Simulation summary

Compound	Case	Method	Remark	Result
CHOH adsorbed on Ir(211) precovered with 1.6 (EtCp) per nm²	1.82 nm² cell	rev-vdW-DF2	this method missed its lab check on clean surfaces	formation energy w.r.t. CH4(g) + H2O(g) + H2(g) 0.42 eV
hydrogenated amorphous silicon carbonitride (a-SiCN:H, 21 at.% H, Si46N32C26H28 cell)	reaction Si-H + HBr → Si-Br + H2 of one molecule with one Si-H bond, at one 1.49 Å bond picked for a low transition state, with the attacked Si bonded to H at 1.49, N at 1.81, C at 1.94 and C at 2.13 Å, and the leaving H to 1 Si, at the transition state	r2SCAN+rVV10	the glass is a bond-switching model; the highest of 2 saddles	q_Bader(attacked Si) 2.58 e; atoms-in-molecules (AIM) net charge of the leaving hydrogen -0.07 e; Bader effective charge of the Br atom originating from the molecule -0.74 e; Bader charge q(H) of the transferred atom 0.03 e
amorphous In-Ga-Zn oxide (In:Ga:Zn = 5:1:6)	Zn atom (bonded to 5 O at 2.01 to 2.19 Å), defect-free, quenched sample 5	LAK on r2SCAN geometries	such values missed their lab check; a learned potential made the glass	⁶⁷Zn C_Q 7.1 MHz
wurtzite Zn0.67Mg0.33O with silicon substituted on 4.17% of cation sites and a compensating cation-vacancy concentration of 4.17% of cation sites	unstressed, disorder represented by a single Zn28Mg16Si2O48 quasirandom cell	r2SCAN+rVV10	not checked against measurements	thickness-mode electromechanical coupling coefficient kt² 15.7 %
gas-phase abstraction Ru(EtCp)(dmpd) + F → Ru(cyclo[C(CHCH3)CHCHCHCH])(dmpd) + HF	dmpd: 2,4-dimethylpentadienyl	ωB97X-D3(BJ)	-	length of the reacting C–H bond in the first reactant 1.10 angstrom; first-reactant Mayer bond order for the C–H bond that undergoes reaction 0.94; q(Ru) (Hirshfeld, reactant 1) 0.34 e; Hirshfeld partial charge on C at the reaction center of the first reactant -0.07 e
fluorinated m-HfO2(-111), F areal density 18.3 × 10¹⁴ cm⁻²	reaction Hf(NH2)3* + F* + NH3(g) → Hf(NH2)4* + HF(g) at a top Hf atom (originally bonded to 6 F; already out on the surface, 6.3 Å from its lattice site), after surface restructuring, in a cell of 1.31 nm²	ωB97M-V//r2SCAN+rVV10	not checked against measurements; the surface has many rebuilt forms, and lower ones may exist; the surface is metastable, as it has a lower form	reaction energy of the ligand's uptake 1.00 eV
dissociative electron capture by gaseous TaCl2Br3 to give TaCl2Br2 + Br⁻	-	CCSD(T)//ωB97X-D3(BJ)	not checked against measurements	thermodynamic energy threshold E_thr at 0 K -0.41 eV
amorphous oxide with a metal composition of In:Ga:Zn = 2:3:1	metal with a share of the trapped electrons at an O vacancy (charge 0)	LAK on r2SCAN geometries	such values missed their lab check, which had only other elements; a learned potential made the glass; some sites may ionize in a larger cell; some sites include a lasting rearrangement of the glass	mean absolute nuclear quadrupole coupling constant C_Q of indium-115 across 26 sites where that atom is indium 254 MHz; ¹¹⁵In nuclear quadrupole coupling constant C_Q (absolute value, minimum over 26 indium sites) 98 MHz; largest absolute ¹¹⁵In quadrupole coupling constant C_Q among 26 sites where the atom is In 434 MHz; ¹¹⁵In NQCC (C_Q) magnitude scatter (1σ, N = 26 In sites) 85 MHz; mean abs(C_Q) of ¹¹⁵In bonded to 3 O (8 sites) 309 MHz; mean abs(C_Q) of ¹¹⁵In bonded to 4 O (13 sites) 236 MHz